Relaxed structures from a DFT study of a neutral P atom on As's site in clean GaAs(110), strained by −3.0% in its plane

They can include metastable forms and reference structures, such as a clean host or a free molecule. Learned potentials proposed many of the starting structures, and made any amorphous part.

A slab (As53Ga54H12P), relaxed in r2SCAN+rVV10 with the first 24 atoms held:
120
Lattice="11.6212 0 0 0 10.9565 0 0 0 30" pbc="T T F"
H 0 0.875 6
H 3.874 0.875 6
H 7.747 0.875 6
H 1.937 3.256 6.033
H 5.811 3.256 6.033
H 9.684 3.256 6.033
H 0 6.354 6
H 3.874 6.354 6
H 7.747 6.354 6
H 1.937 8.734 6.033
H 5.811 8.734 6.033
H 9.684 8.734 6.033
Ga 0 0 7.303
Ga 3.874 0 7.303
Ga 7.747 0 7.303
As 1.937 4.109 7.303
As 5.811 4.109 7.303
As 9.684 4.109 7.303
Ga 0 5.478 7.303
Ga 3.874 5.478 7.303
Ga 7.747 5.478 7.303
As 1.937 9.587 7.303
As 5.811 9.587 7.303
As 9.684 9.587 7.303
As 0 1.261 9.349
As 3.874 1.261 9.349
As 7.747 1.26 9.349
Ga 1.937 2.674 9.28
Ga 5.811 2.674 9.281
Ga 9.684 2.674 9.281
As 0 6.739 9.349
As 3.874 6.739 9.349
As 7.747 6.739 9.349
Ga 1.937 8.153 9.281
Ga 5.811 8.153 9.281
Ga 9.684 8.153 9.281
As 1.937 3.993 11.332
As 5.811 3.993 11.333
As 9.684 3.993 11.333
As 1.937 9.471 11.333
As 5.811 9.471 11.333
As 9.684 9.471 11.333
Ga 0 5.406 11.368
Ga 3.874 5.406 11.368
Ga 7.747 5.406 11.368
Ga 0 10.884 11.368
Ga 3.874 10.884 11.368
Ga 7.748 10.885 11.369
As 0 1.257 13.39
As 3.874 1.257 13.39
As 7.747 1.257 13.39
Ga 1.937 2.669 13.375
Ga 5.811 2.67 13.377
Ga 9.684 2.67 13.377
As 0 6.736 13.389
As 3.874 6.736 13.389
As 7.747 6.735 13.39
Ga 1.937 8.148 13.376
Ga 5.811 8.148 13.377
Ga 9.684 8.148 13.377
As 1.937 3.99 15.418
As 5.811 3.99 15.422
As 9.684 3.99 15.422
Ga 0 5.403 15.412
Ga 3.874 5.403 15.413
Ga 7.747 5.404 15.415
As 1.937 9.469 15.42
As 5.811 9.468 15.422
As 9.684 9.468 15.422
Ga -0.001 10.88 15.413
Ga 3.874 10.88 15.413
Ga 7.748 10.881 15.414
As -0.001 1.257 17.435
As 3.874 1.256 17.435
As 7.747 1.255 17.438
As 0 6.736 17.435
As 3.874 6.736 17.435
As 7.747 6.735 17.439
Ga 1.937 2.669 17.464
Ga 5.811 2.669 17.47
Ga 9.684 2.67 17.47
Ga 1.937 8.148 17.467
Ga 5.811 8.149 17.471
Ga 9.684 8.149 17.471
Ga 0.003 5.399 19.45
Ga 3.871 5.399 19.45
As 1.937 3.972 19.517
As 5.81 3.976 19.524
As 9.686 3.976 19.524
Ga 7.748 5.398 19.454
As 1.937 9.456 19.52
As 5.81 9.453 19.528
As 9.686 9.453 19.528
Ga 0 10.879 19.452
Ga 3.874 10.879 19.452
Ga 7.748 10.876 19.454
As 0.002 1.263 21.489
As 3.872 1.263 21.489
As 7.748 1.264 21.489
As 0.003 6.741 21.486
As 3.871 6.741 21.487
As 7.748 6.738 21.491
Ga 1.937 2.695 21.628
Ga 5.809 2.693 21.629
Ga 9.686 2.693 21.629
Ga 1.937 8.175 21.624
Ga 5.81 8.168 21.634
Ga 9.685 8.168 21.634
Ga 0.034 4.972 23.108
Ga 3.841 4.972 23.108
Ga 7.748 4.993 23.142
Ga 0.001 10.473 23.134
Ga 3.874 10.473 23.134
Ga 7.748 10.472 23.133
P 1.937 3.824 23.705
As 5.793 3.794 23.839
As 9.703 3.795 23.839
As 1.937 9.268 23.839
As 5.811 9.271 23.843
As 9.685 9.271 23.843

A slab (As53Ga54H12P), relaxed in r2SCAN+rVV10 with the first 24 atoms held:
120
Lattice="11.6212 0 0 0 10.9565 0 0 0 30" pbc="T T F"
H 0 0.875 6
H 3.874 0.875 6
H 7.747 0.875 6
H 1.937 3.256 6.033
H 5.811 3.256 6.033
H 9.684 3.256 6.033
H 0 6.354 6
H 3.874 6.354 6
H 7.747 6.354 6
H 1.937 8.734 6.033
H 5.811 8.734 6.033
H 9.684 8.734 6.033
Ga 0 0 7.303
Ga 3.874 0 7.303
Ga 7.747 0 7.303
As 1.937 4.109 7.303
As 5.811 4.109 7.303
As 9.684 4.109 7.303
Ga 0 5.478 7.303
Ga 3.874 5.478 7.303
Ga 7.747 5.478 7.303
As 1.937 9.587 7.303
As 5.811 9.587 7.303
As 9.684 9.587 7.303
As 0 1.261 9.35
As 3.874 1.261 9.349
As 7.747 1.261 9.35
Ga 1.937 2.675 9.281
Ga 5.811 2.675 9.281
Ga 9.684 2.674 9.281
As 0 6.739 9.349
As 7.748 6.739 9.349
Ga 1.937 8.152 9.28
Ga 5.81 8.152 9.28
Ga 9.684 8.153 9.281
As 3.874 6.739 9.35
As 1.937 3.994 11.333
As 5.811 3.994 11.333
As 9.684 3.993 11.333
As 1.937 9.471 11.332
As 5.811 9.471 11.332
As 9.684 9.472 11.333
Ga -0.001 5.407 11.368
Ga 3.874 5.407 11.37
Ga 7.748 5.407 11.368
Ga 0 10.885 11.369
Ga 3.874 10.884 11.368
Ga 7.747 10.885 11.369
As 0 1.258 13.391
As 3.874 1.259 13.389
As 7.747 1.258 13.391
Ga 1.937 2.671 13.376
Ga 5.811 2.671 13.376
Ga 9.684 2.67 13.377
As 3.874 6.736 13.394
As 7.749 6.737 13.389
As 11.62 6.737 13.389
Ga 1.937 8.147 13.375
Ga 5.811 8.147 13.375
Ga 9.684 8.152 13.378
As 1.936 3.993 15.42
As 5.811 3.993 15.42
As 9.684 3.987 15.424
Ga 3.874 5.403 15.419
Ga 7.75 5.403 15.412
Ga 11.619 5.403 15.412
As 1.937 9.47 15.417
As 5.811 9.47 15.417
As 9.684 9.475 15.423
Ga 0.003 10.885 15.417
Ga 3.874 10.882 15.412
Ga 7.745 10.885 15.417
As 0.008 1.259 17.444
As 3.874 1.26 17.434
As 7.739 1.259 17.444
As -0.001 6.736 17.434
As 3.874 6.737 17.444
As 7.748 6.737 17.434
Ga 1.942 2.679 17.472
Ga 5.805 2.679 17.472
Ga 9.684 2.662 17.472
Ga 1.938 8.15 17.463
Ga 5.81 8.15 17.463
Ga 9.684 8.151 17.468
Ga 7.752 5.394 19.445
Ga 11.617 5.394 19.445
Ga 3.874 10.881 19.449
As 1.945 3.988 19.527
As 5.803 3.988 19.527
As 9.685 3.967 19.524
Ga 3.874 5.432 19.484
As 1.943 9.449 19.52
As 5.804 9.45 19.52
As 9.684 9.464 19.519
Ga 0.008 10.878 19.46
Ga 7.74 10.878 19.46
P 3.874 6.752 21.445
As 0.007 1.264 21.498
As 3.874 1.266 21.489
As 7.741 1.264 21.498
As 0.004 6.746 21.471
As 7.744 6.746 21.471
Ga 1.941 2.704 21.631
Ga 5.807 2.704 21.631
Ga 9.685 2.688 21.636
Ga 1.984 8.128 21.601
Ga 5.764 8.128 21.601
Ga 9.685 8.179 21.618
Ga 3.874 5.075 23.049
Ga 7.752 5.006 23.119
Ga 11.617 5.005 23.119
Ga 0.009 10.45 23.119
Ga 7.739 10.45 23.119
Ga 3.874 10.46 23.117
As 9.685 3.803 23.839
As 1.966 3.853 23.814
As 5.782 3.853 23.814
As 1.949 9.235 23.81
As 5.8 9.235 23.81
As 9.685 9.265 23.836

A slab (As53Ga54H12P), relaxed in r2SCAN+rVV10 with the first 24 atoms held:
120
Lattice="11.6212 0 0 0 10.9565 0 0 0 30" pbc="T T F"
H 0 0.875 6
H 3.874 0.875 6
H 7.747 0.875 6
H 1.937 3.256 6.033
H 5.811 3.256 6.033
H 9.684 3.256 6.033
H 0 6.354 6
H 3.874 6.354 6
H 7.747 6.354 6
H 1.937 8.734 6.033
H 5.811 8.734 6.033
H 9.684 8.734 6.033
Ga 0 0 7.303
Ga 3.874 0 7.303
Ga 7.747 0 7.303
As 1.937 4.109 7.303
As 5.811 4.109 7.303
As 9.684 4.109 7.303
Ga 0 5.478 7.303
Ga 3.874 5.478 7.303
Ga 7.747 5.478 7.303
As 1.937 9.587 7.303
As 5.811 9.587 7.303
As 9.684 9.587 7.303
As 0 1.262 9.349
As 3.874 1.262 9.349
As 7.747 1.26 9.349
Ga 1.937 2.676 9.283
Ga 5.811 2.675 9.281
Ga 9.684 2.675 9.281
As 0 6.738 9.349
As 3.874 6.738 9.349
As 7.747 6.739 9.349
Ga 1.937 8.152 9.28
Ga 5.81 8.152 9.281
Ga 9.685 8.152 9.281
As 1.937 3.992 11.339
As 5.812 3.993 11.333
As 9.683 3.993 11.333
As 1.937 9.471 11.331
As 5.81 9.471 11.332
As 9.685 9.471 11.332
Ga 0 5.405 11.368
Ga 3.874 5.405 11.368
Ga 7.747 5.409 11.369
Ga 0 10.885 11.367
Ga 3.873 10.885 11.367
Ga 7.747 10.883 11.367
As 0 1.257 13.388
As 3.874 1.257 13.388
As 7.747 1.252 13.391
Ga 1.937 2.668 13.385
Ga 5.812 2.667 13.375
Ga 9.683 2.667 13.375
As 0.001 6.736 13.388
As 3.873 6.736 13.388
As 7.747 6.741 13.39
Ga 1.937 8.149 13.374
Ga 5.807 8.151 13.378
Ga 9.687 8.151 13.378
As 1.937 3.987 15.434
As 5.81 3.989 15.417
As 9.685 3.989 15.417
Ga 0.002 5.401 15.408
Ga 3.871 5.401 15.408
Ga 7.747 5.4 15.407
As 1.937 9.469 15.419
As 5.802 9.469 15.426
As 9.693 9.469 15.426
Ga 0.006 10.89 15.416
Ga 3.867 10.89 15.416
Ga 7.747 10.872 15.414
As 0.01 1.271 17.438
As 3.864 1.271 17.438
As 7.747 1.255 17.431
As 0.007 6.721 17.437
As 3.866 6.721 17.437
As 7.747 6.732 17.428
Ga 1.937 2.705 17.515
Ga 5.812 2.668 17.465
Ga 9.683 2.668 17.465
Ga 1.937 8.144 17.463
Ga 5.805 8.136 17.467
Ga 9.689 8.136 17.467
Ga 0.045 5.363 19.442
Ga 3.829 5.362 19.442
Ga 7.747 5.402 19.445
Ga 3.877 10.874 19.438
Ga 7.747 10.873 19.443
Ga 11.618 10.874 19.438
P 1.937 3.991 19.5
As 5.803 3.979 19.515
As 9.692 3.979 19.515
As 5.811 9.45 19.512
As 9.684 9.45 19.512
As 1.937 9.453 19.514
As 0.008 1.279 21.456
As 3.866 1.279 21.456
As 7.747 1.262 21.475
Ga 1.937 2.732 21.531
As 0.009 6.73 21.466
As 3.865 6.73 21.467
As 7.747 6.74 21.481
Ga 5.812 2.693 21.617
Ga 9.683 2.693 21.617
Ga 1.937 8.171 21.62
Ga 5.803 8.163 21.61
Ga 9.692 8.162 21.61
Ga 0 4.989 23.116
Ga 3.874 4.989 23.116
Ga 7.748 4.991 23.124
Ga 0.01 10.491 23.105
Ga 3.863 10.491 23.105
Ga 7.747 10.464 23.11
As 1.937 3.766 23.778
As 5.81 3.789 23.831
As 9.685 3.789 23.831
As 1.937 9.281 23.825
As 5.797 9.277 23.812
As 9.698 9.277 23.812

A slab (As53Ga54H12P), relaxed in r2SCAN+rVV10 with the first 24 atoms held:
120
Lattice="11.6212 0 0 0 10.9565 0 0 0 30" pbc="T T F"
H 0 0.875 6
H 3.874 0.875 6
H 7.747 0.875 6
H 1.937 3.256 6.033
H 5.811 3.256 6.033
H 9.684 3.256 6.033
H 0 6.354 6
H 3.874 6.354 6
H 7.747 6.354 6
H 1.937 8.734 6.033
H 5.811 8.734 6.033
H 9.684 8.734 6.033
Ga 0 0 7.303
Ga 3.874 0 7.303
Ga 7.747 0 7.303
As 1.937 4.109 7.303
As 5.811 4.109 7.303
As 9.684 4.109 7.303
Ga 0 5.478 7.303
Ga 3.874 5.478 7.303
Ga 7.747 5.478 7.303
As 1.937 9.587 7.303
As 5.811 9.587 7.303
As 9.684 9.587 7.303
As 0.001 1.261 9.349
As 3.874 1.261 9.348
As 7.747 1.261 9.349
Ga 1.937 2.675 9.28
Ga 5.81 2.674 9.28
Ga 9.684 2.674 9.28
As -0.001 6.739 9.349
As 7.749 6.739 9.349
Ga 1.937 8.151 9.28
Ga 5.81 8.151 9.28
Ga 9.684 8.155 9.282
As 3.874 6.737 9.354
As 1.937 3.993 11.332
As 5.811 3.993 11.332
As 9.684 3.987 11.334
As 1.937 9.471 11.33
As 5.81 9.471 11.33
As 9.684 9.477 11.333
Ga 3.874 5.405 11.377
Ga 7.749 5.404 11.367
Ga 11.62 5.404 11.367
Ga 0.003 10.887 11.369
Ga 3.874 10.885 11.366
Ga 7.744 10.887 11.369
As 0.009 1.257 13.394
As 3.874 1.258 13.387
As 7.738 1.257 13.394
Ga 1.943 2.678 13.38
Ga 5.804 2.678 13.38
Ga 9.684 2.659 13.376
As 0.001 6.735 13.385
As 3.874 6.733 13.404
As 7.747 6.735 13.385
Ga 1.939 8.146 13.371
Ga 5.808 8.146 13.371
Ga 9.684 8.146 13.37
As 1.947 4.005 15.423
As 5.8 4.005 15.423
As 9.684 3.987 15.414
Ga 7.749 5.4 15.407
Ga 11.62 5.4 15.407
As 1.945 9.454 15.422
As 5.803 9.454 15.422
As 9.684 9.467 15.412
Ga 0.007 10.869 15.411
Ga 3.874 10.877 15.406
Ga 7.741 10.869 15.411
Ga 3.874 5.44 15.462
As 0.002 1.254 17.425
As 3.874 1.255 17.425
As 7.745 1.254 17.424
As 0.008 6.736 17.426
P 3.874 6.741 17.424
As 7.739 6.736 17.426
Ga 1.936 2.669 17.457
Ga 5.811 2.669 17.457
Ga 9.684 2.664 17.458
Ga 1.983 8.107 17.457
Ga 5.764 8.107 17.457
Ga 9.684 8.149 17.459
Ga 3.874 5.435 19.377
Ga 7.75 5.398 19.438
Ga 11.619 5.397 19.437
Ga 0.007 10.865 19.43
Ga 3.874 10.872 19.437
Ga 7.741 10.865 19.43
As 1.948 3.992 19.497
As 5.8 3.992 19.497
As 9.684 3.973 19.509
As 1.945 9.438 19.501
As 5.803 9.438 19.501
As 9.684 9.452 19.512
As 3.874 6.739 21.443
As 0.01 1.264 21.457
As 3.874 1.262 21.467
As 7.737 1.264 21.457
As -0.001 6.74 21.473
As 7.748 6.74 21.473
Ga 1.944 2.704 21.602
Ga 5.803 2.703 21.602
Ga 9.684 2.683 21.606
Ga 1.939 8.169 21.613
Ga 5.808 8.169 21.613
Ga 9.684 8.171 21.618
Ga 3.874 4.995 23.094
Ga 7.75 4.988 23.112
Ga 11.62 4.988 23.112
Ga 0.006 10.479 23.108
Ga 3.874 10.473 23.114
Ga 7.742 10.479 23.108
As 1.942 3.793 23.817
As 5.807 3.793 23.817
As 9.684 3.78 23.819
As 1.937 9.27 23.822
As 5.81 9.27 23.822
As 9.684 9.286 23.82

A slab (As53Ga54H12P), relaxed in r2SCAN+rVV10 with the first 24 atoms held:
120
Lattice="11.6212 0 0 0 10.9565 0 0 0 30" pbc="T T F"
H 0 0.875 6
H 3.874 0.875 6
H 7.747 0.875 6
H 1.937 3.256 6.033
H 5.811 3.256 6.033
H 9.684 3.256 6.033
H 0 6.354 6
H 3.874 6.354 6
H 7.747 6.354 6
H 1.937 8.734 6.033
H 5.811 8.734 6.033
H 9.684 8.734 6.033
Ga 0 0 7.303
Ga 3.874 0 7.303
Ga 7.747 0 7.303
As 1.937 4.109 7.303
As 5.811 4.109 7.303
As 9.684 4.109 7.303
Ga 0 5.478 7.303
Ga 3.874 5.478 7.303
Ga 7.747 5.478 7.303
As 1.937 9.587 7.303
As 5.811 9.587 7.303
As 9.684 9.587 7.303
As 3.874 1.261 9.348
Ga 1.943 2.681 9.284
Ga 5.805 2.681 9.284
Ga 9.684 2.667 9.278
As 0.001 6.739 9.347
As 7.746 6.739 9.347
Ga 9.684 8.149 9.277
Ga 1.94 8.151 9.277
Ga 5.807 8.151 9.277
As 0.007 1.26 9.352
As 7.74 1.26 9.352
As 3.874 6.735 9.358
As 1.947 4.007 11.335
As 5.801 4.007 11.335
As 9.684 3.989 11.326
As 1.945 9.457 11.335
As 5.803 9.457 11.335
As 9.684 9.471 11.325
Ga 3.874 5.442 11.412
Ga 7.749 5.403 11.363
Ga 11.62 5.403 11.363
Ga 0.007 10.874 11.366
Ga 3.874 10.881 11.363
Ga 7.741 10.874 11.366
As 0.002 1.255 13.378
As 3.874 1.257 13.38
As 7.745 1.255 13.378
Ga 1.936 2.669 13.366
Ga 5.811 2.669 13.366
Ga 9.684 2.664 13.366
As 0.008 6.737 13.379
P 3.874 6.741 13.373
As 7.739 6.737 13.379
Ga 1.984 8.107 13.365
Ga 5.764 8.107 13.365
Ga 9.684 8.149 13.366
Ga 3.874 5.44 15.337
As 1.947 4.006 15.396
As 5.8 4.006 15.396
As 9.684 3.987 15.406
Ga 7.749 5.401 15.398
Ga 11.619 5.401 15.397
As 1.945 9.453 15.398
As 5.802 9.453 15.398
As 9.684 9.467 15.408
Ga 0.007 10.869 15.392
Ga 3.874 10.877 15.399
Ga 7.741 10.869 15.392
As 0.009 1.257 17.408
As 3.874 1.257 17.418
As 7.738 1.257 17.408
Ga 1.943 2.678 17.443
Ga 5.804 2.678 17.443
Ga 9.684 2.659 17.447
As 0 6.734 17.419
As 3.874 6.732 17.395
As 7.747 6.734 17.419
Ga 1.939 8.146 17.452
Ga 5.808 8.146 17.452
Ga 9.684 8.146 17.455
Ga 3.874 5.396 19.414
Ga 7.749 5.396 19.431
Ga 11.62 5.396 19.431
Ga 0.004 10.882 19.428
Ga 3.874 10.879 19.433
Ga 7.744 10.881 19.428
As 1.937 3.975 19.503
As 5.811 3.975 19.502
As 9.684 3.969 19.501
As 1.938 9.455 19.504
As 5.81 9.455 19.504
As 9.684 9.462 19.502
As 0.001 1.263 21.466
As 3.874 1.263 21.469
As 7.746 1.263 21.466
As 3.874 6.741 21.451
As 7.749 6.742 21.463
As 11.619 6.742 21.464
Ga 1.938 2.695 21.61
Ga 5.81 2.694 21.61
Ga 9.684 2.692 21.61
Ga 1.937 8.17 21.607
Ga 5.81 8.17 21.607
Ga 9.684 8.176 21.606
Ga -0.001 4.996 23.11
Ga 3.874 4.998 23.102
Ga 7.749 4.997 23.11
Ga 0.001 10.471 23.11
Ga 3.874 10.469 23.112
Ga 7.746 10.471 23.11
As 1.938 3.798 23.818
As 5.81 3.798 23.818
As 9.684 3.793 23.82
As 1.937 9.266 23.819
As 5.811 9.266 23.819
As 9.684 9.271 23.819
